We ran MACE-MPA-0 (machine-learned potential) on Nb₃TaHf₄N₄ (I4mm) and found that its compression modulus is 246 GPa. We ran DFT-r2SCAN on the (010) ordered ZnSe₀.₅Te₀.₅ surface (Cm) (10.4 Å thick) and found that its CBM depth below vacuum is 3.4 eV. When Pb incorporated on the Al sublattice (Pb_Al) (site 4 of 6) in ordered Ga₀.₂₅Al₀.₇₅As (R3m) (site fraction 1/18) is calculated with DFT-HSE06, the theoretical highest occupied to lowest unoccupied eigenvalue gap is 0.000 eV and the largest on-site spin moment is 0.105 Bohr magnetons. When RuCu5 (Pm) is calculated with HSE12, the theoretical energy band gap is 0.0 eV. When a neutral C vacancy (V_C) (site 2 of 2) in NbTi₅C₂N₄ (P3m1) (supercell of 48 atoms) is calculated with DFT-r2SCAN (remark: doubtful: the cells may differ in a second way, such as a distortion that only some of them made, so their differences needn't come from the stated change), the density of electronic states g(E) within roughly 0.4 eV on either side of the Fermi level is 0.352 states/eV per atom. We ran optB86b-vdW on Ga incorporated on the Au sublattice (Ga_Au) in AuNi₃C (Pm-3m) (site fraction 1/8) (remark: doubtful) and found that its net spin magnetisation per cell is 0.002 Bohr magnetons. When neutral P on the Sb site (P_Sb) (site 3 of 4) in Ga₄InPSb₄ (R3m) (30-atom cell, chemical potentials of the pure elements) is calculated with DFT-PBEsol (remark: doubtful: it relaxed to a cell whose proportions differ from the given one's by over 8%), the ΔEf is -0.2 eV. When the (100) Zn₄RuSc₂ surface (P4/nmm) (6.7 Å thick) is calculated with DFT-HSE06, the vacuum work function is 4.0 eV. When Zn incorporated on the Mn sublattice (Zn_Mn) in CsCl-type MnNi (x_Zn = 6.25%) is calculated with DFT-PBEsol, the cell parameter a is 2.865 Å, the avg. dopant–NN distance (8 neighbors) is 2.508 Å and the ΔV_atom/V_atom is -0.394 %. When Ti incorporated on the Ir sublattice (Ti_Ir) in IrNaK₂H₆ (Fm-3m) (site fraction 1/4) is calculated with DFT-PBEsol, the substitution energy is 2.3 eV. We ran DFT-PBEsol on Al incorporated on the Fe sublattice (Al_Fe) in Heusler Co₂FeGe (Fm-3m) (site fraction 1/8) (remark: doubtful) and found that its spin polarization P close to the Fermi level is -63.90 %. We ran MS0 on neutral In on the Hf site (In_Hf) in InRu₂Hf (P4/mmm) (32-atom cell, chemical potentials of the pure elements) (remark: doubtful: it includes the strain energy of another functional's geometry) and found that its ΔEf is 1.9 eV. When Pt₃CaP (I4mm) is calculated with r2SCAN+SOC, the density of electronic states g(E) within roughly 0.2 eV on either side of the Fermi level is 0.553 states/eV per atom. We ran MACE-MPA-0 (machine-learned potential) on Pb₄Ta₄SeS₇ (Cm) and found that its frequency of the highest optical mode at Γ in the computed cell is 365.0 cm⁻¹ and its energy relative to the composition-weighted average of TaPbSe₂ and TaPbS₂ in their P63/mmc forms is 1.924 meV/atom. When Pb₄IrCo₃Nb₄ (P-43m) is calculated with MS2, the atomic volume is 19 Å³/atom. When the (110) PdPtCa₂ surface (Fm-3m) (7.3 Å thick) is calculated with DFT-r2SCAN, the E_surf is 0.9 J/m^2. When ZrMgN₂ (I4₁/amd) is calculated with DFT (LDA) (remark: doubtful: it includes the strain energy of another functional's geometry), the E_form is -1.7 eV per atom. We ran SG4 on Mg5Zr2Ta2 (Immm) and found that its atomic volume is 21 Å³/atom. We ran DFT (LDA) on the (010) surface of Ag3AuS2 (Ibam) (19.0 Å film) (remark: doubtful: it includes the strain energy of another functional's geometry) and found that its E_surf is 0.4 J/m^2. When a neutral Cr vacancy in RbLiCrO4 (P31c) (42-atom cell) is calculated with DFT-HSE06, the theoretical widest band gap in the vicinity of the Fermi level is 3.134 eV, the theoretical highest occupied to lowest unoccupied eigenvalue gap is 3.134 eV, the net spin magnetisation per cell is 6 Bohr magnetons and the largest on-site spin moment is 1.453 Bohr magnetons. We ran DFT-PBEsol on neutral Fe on the Si site (Fe_Si) (next to 1 Fe and 2 Si) in Hf₃Fe₂Si₄ (C2/m) (supercell of 36 atoms) and found that its average outward relaxation of the first-neighbor shell around the defect is -0.052 Å and its greatest distance moved by any host atom is 0.102 Å. When the (100) SnCd₄Se₅ surface (I4/mmm) (8.0 Å thick) is calculated with DFT-HSE06, the theoretical direct band gap is 1.826 eV. We ran DFT-r2SCAN on IrAsTe (P2₁3) and found that its E_form is -0.5 eV per atom. When AgRbCsSb (P2₁/m) is calculated with DFT-HSE06, the theoretical widest band gap in the vicinity of the Fermi level is 1.692 eV and the theoretical highest occupied to lowest unoccupied eigenvalue gap is 1.692 eV. We ran evGW0@r2SCAN on GaAl₂Li₄BSe₈ (C2) and found that its theoretical energy band gap is 4.2 eV. When Bi₂RuNaO₆ (P2₁/c) is calculated with SevenNet-l3i5 (machine-learned potential) (remark: not the ground state), the G_VRH is 31.14 GPa, the Young's modulus (Voigt–Reuss–Hill average) is 78.82 GPa, the Poisson's ratio νH in the Hill approximation is 0.266, the vL (polycrystal) is 3.602 km/s, the vt (polycrystal) is 2.034 km/s and the Debye temperature derived from elastic moduli is 279.0 K. We ran MACE-MPA-0 (machine-learned potential) on In₂TlN₃O₆ (C2) (remark: doubtful: it relaxed to a cell whose proportions differ from the given one's by over 8%) and found that its compression modulus is 8 GPa. When the (100) InPt₂Ba₂ surface (C2/c) (10.1 Å thick) is calculated with DFT (LDA) (remark: doubtful: it includes the strain energy of another functional's geometry), the E_surf is 1.0 J/m^2. When MnAl (Pm-3m) is calculated with HISS, the density of electronic states g(E) within roughly 0.4 eV on either side of the Fermi level is 0.290 states/eV per atom, the spin polarization P close to the Fermi level is -52.99 % and the largest on-site spin moment is 4.038 Bohr magnetons. Experiment gives MnAl (τ, P4/mmm) an ordered moment of 1.94 μB (for Mn). When Nb incorporated on the Al sublattice (Nb_Al) in rhombohedral perovskite AlLaO₃ (site fraction 1/8) is calculated with DFT (LDA), the net spin magnetisation per cell is 2 Bohr magnetons and the largest on-site spin moment is 0.684 Bohr magnetons. We ran DFT-HSE06 on O incorporated on the N sublattice (O_N) in SnSc₃N₂ (P6₃/mmc) (site fraction 1/12) and found that its density of electronic states g(E) within roughly 0.4 eV on either side of the Fermi level is 0.214 states/eV per atom. We ran DFT-PBEsol on neutral Ca on the Pt site (Ca_Pt) in PtRuCaSi₂ (I-4m2) (25-atom cell, chemical potentials of the pure elements) and found that its ΔEf is 4.6 eV.